Calculations on a Nb-on-C substitution (Nb$_{\mathrm{C}}$) in 3C-silicon carbide (net charge +1, off-centre Nb in the optimised geometry) with PBEsol (partly with r²SCAN force constants) + T-matrix (remark: not checked against measurements; the defect's scattering is probably a little low; a weak resonance can come from the cell's size; from a small supercell, whose images affect the defect strongly) yield a ν$_{res}$ for phonon scattering of 3.7 THz.